First-principles data

FeRh4AuGa2 (#123) | PBEsol+DMFT | largest lasting moment of a d shell in the paramagnet: 2.868 μB | largest instantaneous moment of a d shell: 3.030 μB
Al3As2Sb (#31) | DFT-PBEsol | lowest optical phonon at the zone centre (negative if imaginary): 52.43 cm⁻¹
Zr2TiNi4Sb4 (#121), neutral antisite titanium on the nickel sublattice (Ti_Ni), 33-atom supercell, elemental reference states | DFT-PBEsol | formation energy: 0.57 eV
fluorite-type PtSn2, molybdenum replacing tin (Mo_Sn), substitution level 1/16 | BEEF-vdW (remark: doubtful: it includes the strain energy of another functional's geometry) | substitution energy: 1.73 eV